Computed values

Au2Ag(010) slab [Immm, no. 71], thickness t = 6.1 Å by LDA -> calculated band gap 0.0 eV
beta-FeP4(001) slab, thickness t = 19.2 Å by LDA (remark: doubtful: it includes the strain energy of another functional's geometry) -> surface energy 1.1 J/m²
NaAg3Li4S4 [P-43m, no. 215] by PBE -> bulk modulus 47 GPa
Zn2SeTe [P-4m2], neutral Se-on-Te antisite, 32-atom cell, from the pure elements by PBE (remark: doubtful: it includes the strain energy of another functional's geometry) -> formation energy -0.7 eV
TlInBi2(100) slab [Pmma, no. 51], thickness t = 7.2 Å by revPBE (remark: doubtful: it includes the strain energy of another functional's geometry) -> surface energy 0.2 J/m²
In6P3As2Sb [P1, no. 1], neutral P_As center (site 2 of 2), supercell size: 24 atoms by PBE0 (remark: doubtful) -> calculated widest gap near the Fermi level 0.928 eV, calculated gap between filled and empty levels 0.928 eV
GeSiN2O(010) slab [Cc, no. 9], thickness t = 5.6 Å by PBEsol -> surface energy 1.9 J/m²
LiNO3 [R-3c, no. 167] by MACE-MPA-0 (machine-learned potential) -> formation energy -1.1 eV per atom; vs experiment: formation enthalpy = -115.35 kcal/mol (298 K)
NiPdGe2(100) slab [Pmn21, no. 31], thickness t = 3.5 Å by r²SCAN -> mean distance to the nearest neighbour 2.442 Å, distance between the film's outermost nuclei 2.642 Å, shortest distance between two atoms 2.442 Å
beta-GaSe, neutral V_Se center, 32-atom cell, Se-rich growth conditions by MACE-MPA-0+D3(BJ) (machine-learned potential) -> formation energy 2.9 eV
CdHgTe2(11-20) slab [P3m1, no. 156], thickness t = 6.9 Å by r²SCAN -> electron affinity 3.8 eV
ThWB4(010) slab [Cmmm, no. 65], thickness t = 9.6 Å by r²SCAN+SOC -> calculated band gap 0.0 eV
tetragonal scheelite BiVO4 [I41/a], (001) surface, 11.6 Å film by PBE -> ionization energy 7.2 eV
Pb6S5Se [P2/m, no. 10], Ge_Pb center (site 1 of 4), 1-in-12 replacement by HSE06@PBE -> calculated widest gap near the Fermi level 0.842 eV, calculated gap between filled and empty levels 0.842 eV
Zr10Al6O [P-31m, no. 162], neutral V_Zr center (site 2 of 3), supercell size: 34 atoms by PBE -> density of states within about 0.4 eV of the Fermi level 0.940 states/eV per atom
Ge4S2TeSe [Pm, no. 6] by PBE (remark: doubtful: it includes the strain energy of another functional's geometry) -> energy of mixing from Ge2SSe and Ge2STe in the P21/m structure 6.397 meV/atom